DFT results

Q: What does HISS give for Ra2ZnTeO6 [Fm-3m]?
A: The computed Eg^dir is 3.642 eV, the shear modulus (VRH average) is 41.11 GPa, the modulus of elasticity (Hill average) is 111.8 GPa, the elastic stiffness c11 is 145.0 GPa, the elastic stiffness c12 is 127.8 GPa and the elastic stiffness c44 is 99.46 GPa.

Q: What does hybrid DFT (HSE06) give for Ba4BiAsO8 [Cmmm]?
A: The longest Bi–neighbour distance in the first coordination sphere is 2.306 Å.

Q: What does hybrid DFT (HSE06) give for NiCd3O4 [Pmmm]?
A: The net magnetic moment μ is 0.00 Bohr magnetons per atom.

Task: estimate the SevenNet-0 (machine-learned potential) result for ordered Ca2AsBr0.5I0.5 [R-3m].
Answer: elastic stiffness c44 9.27 GPa, Poisson's ratio from the Hill-averaged bulk and shear moduli 0.321, longitudinal sound velocity vl (polycrystalline) 3.727 km/s, shear sound speed (polycrystalline) 1.913 km/s and ΘD (elastic) 204.6 K

Task: estimate the PET-MAD-S 1.6 (machine-learned potential) result for ordered Ga0.5Al0.5P0.75Sb0.25 [Amm2].
Answer: ΘD (elastic) 380.2 K

Task: estimate the hybrid DFT (HSE06) result for chalcopyrite Ga0.5Al0.5As.
Answer: computed energy gap 2.11 eV

Q: What does hybrid DFT (HSE06) give for Ca2CdTe3 [P-3m1]?
A: The computed Eg^dir is 2.380 eV and the hole effective mass mh* harmonically averaged over directions is 0.429 mₑ.

Q: What does HSE06+D3(BJ) give for TiMoS3Se [P3m1] (+1.5% uniaxial strain parallel to [11-20])?
A: The computed energy gap is 0.00 eV.

Q: What does DFT (r2SCAN) give for Hf3Al2B4 [R32]?
A: The ΔEf is -0.56 eV/atom.

Q: What does r²SCAN+D3(BJ) give for alpha-tin (+3% isotropic strain within the (001) plane)?
A: The DOS near EF (about ±0.2 eV) is 0.046 states/eV per atom, the total energy per atom referenced to zero strain is 12.49 meV/atom and the mean in-plane normal stress in the tension-positive convention is 1.871 GPa.

Q: What does HSEsol give for chalcopyrite ZnSiP2 [I-42d] (+1.6% uniaxial strain along [100])?
A: The mean atomic volume is 18.8 Å^3/atom.

Task: estimate the rSCAN result for Ba2Zn3 [P-3m1].
Answer: DOS near EF (about ±0.2 eV) 0.776 states/eV per atom

Q: What does DFT (r2SCAN) give for NiCoSe2 [R-3m] (remark: without LO-TO splitting)?
A: The ω_max(Γ) is 330 cm-1.

Q: What does LDA+U give for Ca2ZrFeO6 [Fm-3m] (on the lattice of Ba2ZrFeO6)?
A: The DOS near EF (about ±0.2 eV) is 0.241 states/eV per atom, the spin polarisation near the Fermi level is 55.79 % and the maximum local spin moment is 3.820 μ_B.

Task: estimate the LDA (VWN) result for MoCo [P4/mmm] (in the unit cell of MoIr).
Answer: net magnetic moment μ 0.00 Bohr magnetons per atom

Task: estimate the PET-OMat-S (machine-learned potential) result for SrZn2Ga3 [P6/mmm].
Answer: K0 47 GPa